First-principles data

[HSE06 on r2SCAN geometries] low-density a-InGaZnO4 model with ρ = 5.53 g·cm⁻³, O atom (neighbours Ga at 1.83 Å (which has 4 O), Zn at 1.93 Å (4 O), Zn at 1.95 Å (4 O); H at 2.14 Å; 2.14 Å from the defect) at interstitial H (charge 0; as H on metal; nearest metals Zn at 1.8 Å, In at 2.4 Å, Zn at 2.5 Å, In at 2.9 Å and Ga at 3.2 Å) (remark: a learned potential made the glass; this form is never the stable one in HSE06): ¹⁷O Fermi contact term = -77.0 MHz, smallest-magnitude principal value of the ¹⁷O hyperfine tensor = -44.0 MHz, principal value of A(¹⁷O) with the second-largest magnitude = -45.0 MHz, ¹⁷O hyperfine coupling A_zz (largest-magnitude principal value) = -141 MHz
[r²SCAN] amorphous Ga-Zn oxide (Ga:Zn = 1:1), O atom (neighbours Ga at 1.78 Å (which has 3 O), Ga at 1.82 Å (4 O); 2.78 Å from the defect) at an O vacancy holding two H (charge +1; as H2; the missing O was bonded to 2 Ga and 2 Zn; nearest metals Ga at 1.9 Å, Zn at 2.4 Å, Zn at 3.0 Å, Zn at 3.0 Å and Ga at 3.1 Å) (remark: not checked against measurements; a learned potential made the glass; this form is never the stable one in HSE06): ¹⁷O Fermi contact term = -49.4 MHz, smallest-magnitude principal value of the ¹⁷O hyperfine tensor = -39.3 MHz, principal value of A(¹⁷O) with the second-largest magnitude = -39.9 MHz, ¹⁷O hyperfine coupling A_zz (largest-magnitude principal value) = -68.9 MHz